| compound | case | method | remark | ΔE of reaction with adsorbates at infinite separation [eV] |
|---|---|---|---|---|
| CCCC* + C2* formation from open-chain C6* on the Rh(111) slab | chain-C6: a chain of bare carbon atoms | r²SCAN+rVV10//rev-vdW-DF2 | not checked against measurements; the slab's lower magnetic state isn't used | 0.20 |
| dissociation of adsorbed CHNH2 into adsorbed CHNH and H on Mo/N-terminated β-Mo2N(001) | - | RPBE//rev-vdW-DF2 | not checked against measurements | -0.48 |